DFT results

Compound & Space group & Case & Functional & Remark & Result \\
\hline
Pb2SnS2Te & Immm & -1.5% biaxial strain in the (001) plane & PET-OMat-S (machine-learned potential) & - & strain energy E$_{s}$ 3.231 meV atom⁻¹; ⟨σ$_{∥}$⟩ (tension positive) -1.180 GPa \\
Zn$_{2}$SSe & P3m1 & +2% (0001) biaxial strain & PET-OMat-S (machine-learned potential) & - & strain energy E$_{s}$ 6.816 meV atom⁻¹; ⟨σ$_{∥}$⟩ (tension positive) 2.410 GPa \\
Pb$_{3}$Ti$_{2}$SnO$_{9}$ & P4mm & -0.75% (001) biaxial strain & HSE & doubtful: it includes the strain energy of another functional's geometry & strain energy E$_{s}$ -1.068 meV atom⁻¹ \\
InGa$_{2}$N$_{3}$ & P3m1 & +1% (0001) biaxial strain & PET-OMAD-S+D3(BJ) (machine-learned potential) & - & strain energy E$_{s}$ 2.515 meV atom⁻¹; ⟨σ$_{∥}$⟩ (tension positive) 3.183 GPa \\
InAlN$_{2}$ & I$\bar{4}$2d & +1.2% (001) biaxial strain & PBEsol+D3(BJ) & - & strain energy E$_{s}$ 2.056 meV atom⁻¹; ⟨σ$_{∥}$⟩ (tension positive) 2.244 GPa \\
B2 silver fluoride & - & +2% (001) biaxial strain & LDA & - & strain energy E$_{s}$ 4.340 meV atom⁻¹; ⟨σ$_{∥}$⟩ (tension positive) 2.979 GPa \\
tetragonal WSi2 & I4/mmm & +2% uniaxial strain along [001], other dimensions held & PET-OMat-S (machine-learned potential) & - & strain energy E$_{s}$ 7.656 meV atom⁻¹; σ (uniaxial, tension positive) 8.776 GPa \\
Li$_{2}$InPb & Fm$\bar{3}$m & under biaxial strain of +3% in the (001) plane, other dimensions fixed & r²SCAN & - & strain energy E$_{s}$ 6.929 meV atom⁻¹; ⟨σ$_{∥}$⟩ (tension positive) 1.879 GPa \\